1. beta-Ga2O3 (C2/m), Fe on Ga's site, octahedral Ga site, charge +1, 2 unpaired electrons, no free-carrier scattering, 1e20 defects/cm³, averaged over directions: r2SCAN + T-matrix and Boltzmann transport (remark: this method missed its lab check on dopants that give free carriers; the defect's scattering is probably a little low; leaves out scattering by the defect's spin or reorientation; the change in the bonds probably reaches beyond the atoms calculated) k$_L$ (T = 200 K) 29.2 W/(m·K), k$_L$ (T = 400 K) 12.9 W/(m·K), k$_L$ (T = 600 K) 8.38 W/(m·K)